First-principles data

In3Al3Sb2As4 (P3m1), at 1 GPa
functional: r2SCAN meta-GGA
lowest optical phonon at the zone centre (negative if imaginary): 30.48 cm⁻¹

ZrSiO4 (I4_1/amd), under biaxial strain of +2% in the (110) plane
functional: r2SCAN meta-GGA
lowest optical phonon at the zone centre (negative if imaginary): 150.1 cm⁻¹
mean lattice thermal conductivity at 300 K: 17.94 W/(m K)
lattice thermal conductivity across the c axis at 300 K: 17.54 W/(m K)
lattice thermal conductivity along the c axis at 300 K: 18.74 W/(m K)
mean lattice thermal conductivity at 300 K with a single isotope of each element: 18.25 W/(m K)
measured: unstrained ZrSiO4 (zircon, I41/amd): thermal conductivity 0.05 W/(cm K) (ceramic), thermal conductivity 0.0401 W/(cm K) (single crystal, in the basal plane, 318.7 K, natural crystal with some impurity), thermal conductivity 4.05 W/(m K) (single crystal, along c, 311 K, natural mineral, high vacuum apparatus)

Nb4S3Se5 (P3m1), +2.4% uniaxial strain along [1-100]
functional: r2SCAN+D3(BJ)
lowest optical phonon at the zone centre (negative if imaginary): 10.93 cm⁻¹

Zr4P2Se3S (Pm)
functional: r2SCAN+D3(BJ)
lowest optical phonon at the zone centre (negative if imaginary): 91.64 cm⁻¹

K2NiF4-type Ca2SiO4, under biaxial strain of +2% in the (100) plane
functional: DFT (PBEsol)
lowest optical phonon at the zone centre (negative if imaginary): 181.1 cm⁻¹
mean electronic relative permittivity: 3.801
long-wavelength refractive index (mean over directions): 1.950
measured: unstrained Ca2SiO4 (larnite): refractive index 1.715 (at 589 nm, single tabulated value)

zinc-blende CdTe (F-43m), under biaxial strain of -2% in the (110) plane
functional: DFT (PBEsol)
lowest optical phonon at the zone centre (negative if imaginary): 145.1 cm⁻¹
mean lattice thermal conductivity at 300 K: 5.729 W/(m K)
mean lattice thermal conductivity at 300 K with a single isotope of each element: 5.864 W/(m K)
measured: unstrained CdTe (F-43m): thermal conductivity 0.06 W/(cm K) (300 K)

intermetallic ScAgZn2 (Fm-3m)
functional: r2SCAN meta-GGA
lowest optical phonon at the zone centre (negative if imaginary): 130.2 cm⁻¹

SrLaSi2 (strontium lanthanum silicide) (Pmc2_1)
functional: MACE-MPA-0 (machine-learned potential)
lowest optical phonon at the zone centre (negative if imaginary): 82.63 cm⁻¹